DFT results

| Crystal | Space group | Case | Functional | Result |
|---|---|---|---|---|
| CaF2-type Al2Pt | - | germanium-on-aluminum substitution, 1 in 16 | PET-MAD-S 1.6 (machine-learned potential) | substitutional energy 0.75 eV |
| FeLiAs(100) surface | P4/nmm, tetragonal | 3.8 Å film | PBE | average nearest-neighbor distance 2.436 Å; distance between the top and bottom atomic planes of the slab 2.209 Å; shortest interatomic distance 2.363 Å |